First-principles data

Task: estimate the r2SCAN result for the (110) Al8DyFe4 surface in I4/mmm (top layer DyFe2, then 2 Al).
Answer: E_vac − EF 3.53 eV

Q: What does r2SCAN with HSE06 band edges give for the sulfur vacancy (VS) in Cu2HgSSe3Si in Cm (in the growth that favours it most)?
A: The ΔEf(q = +2) with the Fermi energy at the VBM is 1.02 eV, the ΔEf(q = +1) with the Fermi energy at the VBM is 1.94 eV, the ΔEf(q = 0) with the Fermi energy at the VBM is 1.20 eV, the ΔEf(q = -1) with the Fermi energy at the VBM is 2.33 eV and the ΔEf(q = -2) with the Fermi energy at the VBM is 3.75 eV.